DFT results

GGA-PBEsol gives isolated Ni(ads) on biaxially strained Cu(111) (ε = −3%, compressive) (remark: the same calculation in r2SCAN+rVV10 missed its lab check on metal adatoms; functionals disagree on its spin) an atomic adsorption energy with respect to the isolated atom (negative means binding) of -3.661 eV.